Simulation summary

YSI in Pmmn
functional: r2SCAN+rVV10
ΔHf: -2.08 eV per atom

Pt2SiTi in Cmcm, no spin
functional: r2SCAN meta-GGA
ΔHf: -0.94 eV per atom

FrFe2F7 in P4/mmm
functional: r2SCAN+U
ΔHf: -2.74 eV per atom

BaHgSiTe4 in I222
functional: r2SCAN meta-GGA
ΔHf: -0.72 eV per atom

RaFeO3 in P63mc
functional: r2SCAN+U
ΔHf: -2.10 eV per atom

LaLuAg2Au2 in Imm2
functional: r2SCAN meta-GGA
ΔHf: -0.54 eV per atom

H6KMgPd2 in Fm-3m
functional: r2SCAN meta-GGA
ΔHf: -0.19 eV per atom

MnO7P2 in P2_1
functional: r2SCAN meta-GGA
ΔHf: -2.21 eV per atom

AgN2P in I-42d
functional: HSEsol
ΔHf: -0.21 eV per atom

C4Cl6N2 in P-1
functional: r2SCAN+rVV10
ΔHf: 0.10 eV per atom

BaCu2ThTe4 in C2/m
functional: HSEsol
ΔHf: -1.14 eV per atom

Cl6CrLiV in P-31c
functional: GGA-PBE
ΔHf: -1.27 eV per atom